DFT results

With HSE06+D3, we obtain for CuGaSi2P4 (I-42m, #121) a net magnetization of 0.00 Bohr magnetons per atom.
With HSE06+D3, we obtain for TlNiCl3 (Pm-3m, #221) a net magnetization of 0.00 Bohr magnetons per atom.